DFT results

[DFT (PBE)] ScTaPd2Sn2 (R3m), (11-20) surface, 4.5 Å film: ionization potential (IP) = 4.14 eV
[r2SCAN meta-GGA] magnesium tin nitride (MgSnN2) (R3m), (11-20) slab, film thickness 6.7 Å: ionization potential (IP) = 5.20 eV
[r2SCAN meta-GGA] WSSe (R3m), free-standing 2D crystal, 2-layer-thick film (remark: doubtful): conduction-band effective mass = 0.63 m0
[DFT (PBEsol)] Ti2N2O (Cmc21), P substituting for O, 1 in 6 (remark: doubtful: it relaxed to a cell whose proportions differ from the given one's by over 8%): cell spin magnetic moment = 0.999 μB, max. atomic spin moment m_s = 0.300 μB
[DFT (PBE)] NbReSi4 (C2/m), (100) slab, film thickness 4.0 Å: density of electronic states g(E) within roughly 0.2 eV on either side of the Fermi level = 1.005 states/eV per atom
[DFT (PBEsol)] TiMn2Sn (Ama2), (100) surface, 4.4 Å film (remark: doubtful): mean nearest-neighbor separation = 2.501 Å, extent of the slab's atomic coordinates along the surface normal = 3.021 Å, closest atom–atom distance = 2.428 Å
[DFT-LDA] ordered W0.5Mo0.5Si2 (C2/m), (100) slab, film thickness 15.6 Å: WF = 4.62 eV
[DFT (PBEsol)] SnSiO4 (C2221): lowest Γ-point phonon frequency excluding acoustic modes (imaginary reported as negative) = 62.20 cm-1, relative permittivity ε_r (electronic contribution, averaged over directions) = 2.819
[DFT (PBE)] ZnBi2Te4 (R-3m), free-standing 2D crystal, 2-layer-thick film: conduction band minimum below the vacuum level = 4.43 eV
[SevenNet-0 (machine-learned potential)] CaPbB4C4 (I422): Hill shear modulus = 38.87 GPa, E_VRH = 103.5 GPa, highest Γ-point phonon frequency of the simulation cell = 1380 cm-1, Poisson's ratio (Voigt–Reuss–Hill average) = 0.332, speed of sound (longitudinal, polycrystalline) = 5.640 km/s, speed of sound (shear waves, polycrystal) = 2.831 km/s
[DFT (PBEsol)] Si2CGe (P3m1), neutral Si vacancy (4-fold site), 36-atom cell: density of electronic states g(E) within roughly 0.4 eV on either side of the Fermi level = 0.175 states/eV per atom
[DFT (PBEsol)] InGa3Al2N6 (P3m1), neutral Ga vacancy (site 2 of 3), 36-atom cell, from the pure elements (remark: doubtful: it includes the strain energy of another functional's geometry): formation energy = 7.71 eV